Computed values

Compound  Space group  System  Method  Result
NbMoCSi  P3m1  P3m1 order with 57% unlike pairs  PBEsol  formation enthalpy -0.26 eV per atom
Pt$_{3}$In$_{2}$  P6$_{3}$/mmc  -2.25% uniaxial deformation along [0001], cell otherwise fixed  PET-OMAD-S (machine-learned potential)  elastic strain energy 5.748 meV per atom; σ (uniaxial, tension positive) -4.658 GPa
LaGeNO2  Pmma  -  MACE-MPA-0 (machine-learned potential)  Hill-averaged shear modulus G$_{H}$ 105.9 GPa; Hill-averaged Young's modulus 261.6 GPa; Poisson's ratio (Voigt–Reuss–Hill average) 0.235; polycrystalline P-wave velocity 6.541 km s⁻¹; polycrystalline transverse sound velocity 3.849 km s⁻¹; Debye temperature from elastic constants 555.3 K
KNi$_{2}$F$_{5}$  Imma  -  PBE+U  largest local magnetic moment (spin contribution) 1.850 μB